Calculated properties

gas-phase dissociation SiF2(OEt) → SiF2 + OEt; B2GP-PLYP-D3(BJ)//ωB97X-D3(BJ) (remark: not checked against measurements; a structure keeps a stray imaginary mode); bond dissociation energy at 0 K: 2.92 eV
gas-phase dissociation ZnCl(StBu) → Zn(StBu) + Cl; r2SCAN-D4//ωB97X-D3(BJ) (remark: not checked against measurements); bond dissociation energy at 0 K: 4.48 eV
gas-phase reaction (CuH)2 → 2 CuH; r2SCAN-D4//ωB97X-D3(BJ) (remark: not checked against measurements); bond dissociation energy at 0 K: 1.45 eV
Rh(CO)(NH3) → Rh(NH3) + CO (gas phase); CCSD(T)//ωB97X-D3(BJ) (remark: not checked against measurements; spin-contaminated); bond dissociation energy at 0 K: 2.74 eV
the gas-phase dissociation Ni(CO) → Ni + CO; r2SCAN-D4//ωB97X-D3(BJ) (remark: not checked against measurements; the double hybrid and the other functionals disagree; an electronic state is unsure); bond dissociation energy at 0 K: 2.03 eV
the gas-phase dissociation TeCl(NEtMe) → TeCl + NEtMe; B2GP-PLYP-D3(BJ)//ωB97X-D3(BJ) (remark: not checked against measurements); bond dissociation energy at 0 K: 2.00 eV
the gas-phase dissociation ZrClBr2 → ZrBr2 + Cl; PBE0-D3(BJ)//ωB97X-D3(BJ) (remark: not checked against measurements); bond dissociation energy at 0 K: 5.19 eV
gas-phase dissociation SiMe2(NH2)2 → SiMe(NH2)2 + CH3; PBE0-D3(BJ)//ωB97X-D3(BJ) (remark: not checked against measurements); bond dissociation energy at 0 K: 3.80 eV
the gas-phase dissociation SnEtCl → SnEt + Cl; r2SCAN-D4//ωB97X-D3(BJ) (remark: not checked against measurements); bond dissociation energy at 0 K: 4.02 eV
SOF → SO + F (gas phase); r2SCAN-D4//ωB97X-D3(BJ) (remark: not checked against measurements); bond dissociation energy at 0 K: 3.68 eV
gas-phase dissociation S(OH)(OEt) → S(OEt) + OH; r2SCAN-D4//ωB97X-D3(BJ) (remark: not checked against measurements); bond dissociation energy at 0 K: 2.99 eV
the gas-phase dissociation InCl(OEt) → In(OEt) + Cl; r2SCAN-D4//ωB97X-D3(BJ) (remark: not checked against measurements); bond dissociation energy at 0 K: 2.26 eV
gas-phase dissociation Ru(PMe3) → Ru + PMe3; B2GP-PLYP-D3(BJ)//ωB97X-D3(BJ) (remark: not checked against measurements; spin-contaminated; an atom's spin-orbit lowering may be too small); bond dissociation energy at 0 K: 1.61 eV
GaHI → GaH + I (gas phase); PBE0-D3(BJ)//ωB97X-D3(BJ) (remark: not checked against measurements); bond dissociation energy at 0 K: 1.86 eV
PCl4 → PCl3 + Cl (gas phase); r2SCAN-D4//ωB97X-D3(BJ) (remark: not checked against measurements); bond dissociation energy at 0 K: 1.23 eV
gas-phase dissociation Cr(acac)3 → Cr(acac)2 + acac, acac: acetylacetonato; PBE0-D3(BJ)//ωB97X-D3(BJ) (remark: not checked against measurements); bond dissociation energy at 0 K: 3.19 eV
IrS3 → IrS2 + S (gas phase); CCSD(T)//ωB97X-D3(BJ) (remark: not checked against measurements; some of this molecule's thresholds have a large triples correction); bond dissociation energy at 0 K: 3.79 eV
gas-phase dissociation GeMeF3 → GeF3 + CH3; ωB97M-V//ωB97X-D3(BJ) (remark: not checked against measurements); bond dissociation energy at 0 K: 3.65 eV
gas-phase dissociation W(CO)4(CNMe) → W(CO)4 + CNMe, CNMe: methyl isocyanide; r2SCAN-D4//ωB97X-D3(BJ) (remark: not checked against measurements); bond dissociation energy at 0 K: 2.28 eV
the gas-phase dissociation PtO(OH)2 → Pt(OH)2 + O; r2SCAN-D4//ωB97X-D3(BJ) (remark: not checked against measurements; a ground state's spin is unsure); bond dissociation energy at 0 K: 3.48 eV
the gas-phase dissociation OMCTS → C7H21O4Si4 (SMILES C[Si]1O[Si](C)(C)O[Si](C)(C)O[Si](C)(C)O1) + CH3, parent molecule: octamethylcyclotetrasiloxane; PBE0-D3(BJ)//ωB97X-D3(BJ) (remark: not checked against measurements); bond dissociation energy at 0 K: 3.96 eV
the gas-phase dissociation IrF(CO) → Ir(CO) + F; ωB97M-V//ωB97X-D3(BJ) (remark: not checked against measurements); bond dissociation energy at 0 K: 4.24 eV
gas-phase dissociation AlH(OMe)2 → AlH(OMe) + OCH3; ωB97M-V//ωB97X-D3(BJ) (remark: not checked against measurements); bond dissociation energy at 0 K: 4.94 eV
gas-phase dissociation GeCl3(NEtMe) → GeCl2(NEtMe) + Cl; B2GP-PLYP-D3(BJ)//ωB97X-D3(BJ) (remark: not checked against measurements); bond dissociation energy at 0 K: 3.76 eV
gas-phase dissociation BH2(NEtMe) → BH(NEtMe) + H; PBE0-D3(BJ)//ωB97X-D3(BJ) (remark: not checked against measurements); bond dissociation energy at 0 K: 4.34 eV
gas-phase atomization of CI to C + I; PBE0-D3(BJ)//ωB97X-D3(BJ) (remark: not checked against measurements); bond dissociation energy at 0 K: 2.87 eV
CoFCl2 → CoCl2 + F (gas phase); ωB97M-V//ωB97X-D3(BJ) (remark: not checked against measurements); bond dissociation energy at 0 K: 2.63 eV
IrCl3Br → IrCl3 + Br (gas phase); B2GP-PLYP-D3(BJ)//ωB97X-D3(BJ) (remark: not checked against measurements; a ground state's spin is unsure); bond dissociation energy at 0 K: 1.83 eV
Rh(CO)(N2) → Rh(CO) + N2 (gas phase); ωB97M-V//ωB97X-D3(BJ) (remark: not checked against measurements); bond dissociation energy at 0 K: 0.72 eV
ScCl3(NH3) → ScCl3 + NH3 (gas phase); CCSD(T)//ωB97X-D3(BJ) (remark: not checked against measurements); bond dissociation energy at 0 K: 1.65 eV
SeBr2 → SeBr + Br (gas phase); CCSD(T)//ωB97X-D3(BJ) (remark: not checked against measurements); bond dissociation energy at 0 K: 1.94 eV
OsO2Cl → OsO2 + Cl (gas phase); ωB97M-V//ωB97X-D3(BJ) (remark: not checked against measurements); bond dissociation energy at 0 K: 4.09 eV